Cl loss from cyclo[C(CH2CH3)(SiCl2)CHCHCHCH]* to the surface, giving cyclo[C(CH2CH3)(SiCl)CHCHCHCH]* + Cl*, on Ni/Si-terminated NiSi(111) / rev-vdW-DF2 (remark: not checked against measurements; the surface itself rearranges) / surface reaction energy ΔE, each adsorbate in its own cell -0.57 eV
reaction Ti(N(CH3)2)2Cp(NH)* → Ti(N(CH3)2)Cp(NH)* + N(CH3)2* on N/Ti-terminated TiN(100) / r²SCAN+rVV10//rev-vdW-DF2 (remark: this method puts whole depositions too far uphill) / surface reaction energy ΔE, each adsorbate in its own cell -0.65 eV
surface reaction CH2CNCH2_ads → CH2N_ads + CH2C_ads at the Al/Rh-terminated (110) surface of RhAl / r²SCAN+rVV10//rev-vdW-DF2 (remark: not checked against measurements) / surface reaction energy ΔE, each adsorbate in its own cell 0.05 eV
the reaction Mo((CH3)3CN)(N(CH3)2)* → Mo((CH3)3CN)* + N(CH3)2* on Mo/N-terminated β-Mo2N(001) / r²SCAN+rVV10//rev-vdW-DF2 (remark: this method puts whole depositions too far uphill; the program warned about an electronic state) / surface reaction energy ΔE, each adsorbate in its own cell 1.24 eV
reaction Ni(EtCp)* + H* → Ni* + EtCpH* on Si-terminated NiSi2(111), EtCpH: 1-ethylcyclopentadiene / r²SCAN+rVV10//rev-vdW-DF2 (remark: this method puts whole depositions too far uphill) / surface reaction energy ΔE, each adsorbate in its own cell 0.19 eV
step from cyclo[CH(O)CHCH2CH2CHCH]* and O* (initial state) to cyclo[CH(O)CHCH2CHCHCH]* and OH* (final state) on the Ir(211) facet / optB88-vdW//rev-vdW-DF2 (remark: not checked against measurements) / surface reaction energy ΔE, each adsorbate in its own cell -0.38 eV
the reaction Sc(CH3NCH2)(N(CH3)2)2* → Sc(N(CH3)2)2* + CH3NCH2* on Al/Sc-terminated Al3Sc(111) / RPBE//rev-vdW-DF2 (remark: this method puts whole depositions too far uphill) / surface reaction energy ΔE, each adsorbate in its own cell -0.18 eV
TiO2 glass, reaction Ti-O + H2O → Ti-OH + H-O of one molecule with one Ti-O bond, a single typical 1.77 Å bond between the attacked Ti (bound to 6 O) and the leaving O (bound to 2 Ti, bond angle 155°) / r²SCAN on r²SCAN+rVV10 geometries (remark: the same calculation in r2SCAN+rVV10 missed its lab check on reaction energies; a learned potential made the glass; other bonds change too; the search is unsure in glasses with a metal; the attacked bond doesn't fully break) / reaction energy ΔE referenced to the isolated molecule and the bare glass, negative if favorable 0.69 eV
reaction C2H4* → 2 CH2* on Si-terminated C49-TiSi2(021) (axes a < c < b) / optB88-vdW//rev-vdW-DF2 (remark: not checked against measurements) / surface reaction energy ΔE, each adsorbate in its own cell -0.05 eV
a-Al2O3 (7.2 OH/nm²), reaction butanal → butanal* (bound by its C and its O), surface cell area 1.11 nm² / r²SCAN+rVV10 (remark: not checked against measurements; one patch of a glass that a learned potential made; the product is barely a minimum; the slab has a lower form) / E(adsorbed products) − E(separated reactants) -0.65 eV
NH2(ads) → NH(ads) + H(ads) on Mo(110) with a preadsorbed NH density of 7.1 nm⁻², supercell area of 1.12 nm² / rev-vdW-DF2 (remark: not checked against measurements; the layer rearranges into a higher form than its reference, and a lower one may exist; the layer has a lower arrangement that the search missed; the search may have missed a lower arrangement of the layer) / surface reaction energy ΔE, each adsorbate in its own cell -0.55 eV
H loss from cyclo[CH(SiH2)CHCHCHCH]* to the surface, giving cyclo[CH(SiH)CHCHCHCH]* + H*, on Co/Si-terminated CoSi(100) / r²SCAN+rVV10//rev-vdW-DF2 (remark: not checked against measurements; the slab's lower magnetic state isn't used) / surface reaction energy ΔE, each adsorbate in its own cell 0.36 eV
clean (110) surface of tungsten, reaction MoCl5 → MoCl4* + Cl* at a full inhibitor layer of isopropanol (bound by iPrOH → C3H7O* + ½ H2; 4.0 per nm²), less one molecule per cell,, surface cell area 1.48 nm² / rev-vdW-DF2//r²SCAN+rVV10 (remark: not checked against measurements; its electronic state is in doubt; other bonds change too; the inhibitors move aside, over an unknown barrier) / E(adsorbed products) − E(separated reactants) -5.35 eV
reaction of CuI* with B* forming Cu* and BI* on Cu(111) / r²SCAN+rVV10//rev-vdW-DF2 (remark: this method puts whole depositions too far uphill) / surface reaction energy ΔE, each adsorbate in its own cell 0.02 eV
elementary step HCN* + * → CH* + N* on Co(0001) / rev-vdW-DF2 (remark: not checked against measurements) / surface reaction energy ΔE, each adsorbate in its own cell -0.03 eV
the reaction COH* → CO* + H* on Ru/Si-terminated CsCl-type RuSi(110) / rev-vdW-DF2 (remark: not checked against measurements) / surface reaction energy ΔE, each adsorbate in its own cell -1.25 eV